PBE gives an ordered AlP0.5As0.5(11-20) slab in P3m1, trigonal (11.8 Å thick film) (remark: doubtful: it includes the strain energy of another functional's geometry) a surface energy of 0.72 J/m².

LDA predicts that a CuSnP2(110) slab in I-42d, tetragonal (7.9 Å thick film) (remark: doubtful: it includes the strain energy of another functional's geometry) has a surface energy of 0.91 J/m².

rigid-ion Morse (force field) predicts that a MgGeO3(001) slab in C2/m, monoclinic (5.9 Å thick film) has a surface energy of 1.18 J/m².

MACE-MPA-0 (machine-learned potential) predicts that an ordered Hf0.75Zr0.25N(100) slab in Imm2, orthorhombic (7.9 Å thick film) has a surface energy of 2.12 J/m².

PET-MAD-S 1.6 (machine-learned potential) predicts that the (001) surface of TaNb2CN2 in Immm (18.9 Å film) has a surface energy of 1.83 J/m².

r²SCAN gives the (100) surface of PbSnSe2 in P4/nmm (6.5 Å film) (remark: doubtful: it includes the strain energy of another functional's geometry) a surface energy of 0.41 J/m².

PBEsol gives a TiW4(0001) slab in R-3m, rhombohedral (4.6 Å thick film) (remark: doubtful: it includes the strain energy of another functional's geometry) a surface energy of 3.58 J/m².

r²SCAN gives a RuGe(110) slab in Pm-3m, cubic (8.5 Å thick film) a surface energy of 1.39 J/m².

WC predicts that a C54 TiSi2(100) slab (6.0 Å thick film) (remark: doubtful: it includes the strain energy of another functional's geometry) has a surface energy of 2.35 J/m².

PET-OMat-S (machine-learned potential) predicts that an antifluorite K2PtCl6(110) slab (3.4 Å thick film) has a surface energy of 0.10 J/m².

PBEsol predicts that a D022 TaAl3(100) slab (11.5 Å thick film) has a surface energy of 2.16 J/m².

r²SCAN predicts that a MnFe(110) slab in Pm-3m, cubic (5.9 Å thick film) (remark: doubtful: it includes the strain energy of another functional's geometry) has a surface energy of 2.58 J/m².

r2SCAN+D3(BJ) gives a wurtzite GaN(10-10) slab in P6_3mc, hexagonal (11.2 Å thick film) (remark: doubtful: it includes the strain energy of another functional's geometry) a surface energy of 2.02 J/m².

vdW-DF-cx predicts that the (110) surface of Si3Ge2C3 in Fmm2 (7.1 Å film) (remark: doubtful: it includes the strain energy of another functional's geometry) has a surface energy of 1.91 J/m².

r²SCAN predicts that a W3Re(0001) slab in R-3m, rhombohedral (5.4 Å thick film) (remark: doubtful: it includes the strain energy of another functional's geometry) has a surface energy of 3.63 J/m².

PBE gives the (110) surface of LiAgTe in F-43m (9.2 Å film) (remark: doubtful: it includes the strain energy of another functional's geometry) a surface energy of 0.21 J/m².